Calculated properties

When AgZn2InS4 (I-4, tetragonal) (temperature: 900, bands: hse06, carriers: holes, doping: 19) is calculated with strained cells' levels (r2SCAN, without spin-orbit coupling), the valence-band deformation potential is 2.0 eV.

When FeSi4P4 (P1, triclinic) is calculated with strained cells' levels (r2SCAN, without spin-orbit coupling), the valence-band deformation potential is 1.5 eV.

When K2WO4 (C2/m, monoclinic) is calculated with strained cells' levels (r2SCAN, without spin-orbit coupling), the valence-band deformation potential is 1.3 eV.

When RuGa2 (Fddd, orthorhombic) (temperature: 600, bands: hse06, carriers: holes, doping: 19) is calculated with strained cells' levels (r2SCAN, without spin-orbit coupling), the valence-band deformation potential is 3.5 eV.

We ran strained cells' levels (r2SCAN, without spin-orbit coupling) on Hf2N2S (Immm, orthorhombic) and found that its valence-band deformation potential is 1.3 eV.

We ran strained cells' levels (r2SCAN, without spin-orbit coupling) on Na2AuAs (Cmcm, orthorhombic) and found that its valence-band deformation potential is 4.1 eV.

We ran strained cells' levels (r2SCAN, without spin-orbit coupling) on CaPb2O3 (Pnma, orthorhombic) and found that its valence-band deformation potential is 1.3 eV.

We ran strained cells' levels (r2SCAN, without spin-orbit coupling) on Be2Ge2AsP3 (C2) and found that its valence-band deformation potential is 1.8 eV.

We ran strained cells' levels (r2SCAN, without spin-orbit coupling) on Ga4Se3S (P21/m, monoclinic) (temperature: 600, bands: hse06, carriers: holes, doping: 19) and found that its valence-band deformation potential is 3.3 eV.

When wurtzite MgSe is calculated with strained cells' levels (r2SCAN, without spin-orbit coupling), the valence-band deformation potential is 2.9 eV.

When Sr3Co(CN)3 (P63/m, hexagonal) is calculated with strained cells' levels (r2SCAN, without spin-orbit coupling), the valence-band deformation potential is 2.3 eV.

We ran strained cells' levels (r2SCAN, without spin-orbit coupling) on Mg2CdTe3 (Cc, monoclinic) and found that its valence-band deformation potential is 1.8 eV.

When AlTe (P63/mmc) is calculated with strained cells' levels (r2SCAN, without spin-orbit coupling), the valence-band deformation potential is 3.9 eV.

We ran strained cells' levels (r2SCAN, without spin-orbit coupling) on Ge2SiSe6 (C2/c, monoclinic) and found that its valence-band deformation potential is 1.6 eV.

We ran strained cells' levels (r2SCAN, without spin-orbit coupling) on Sr3Ge2P4 (P21/c, monoclinic) and found that its valence-band deformation potential is 1.5 eV.

When Ga2AlTe3 (C2/m) is calculated with strained cells' levels (r2SCAN, without spin-orbit coupling), the valence-band deformation potential is 1.8 eV.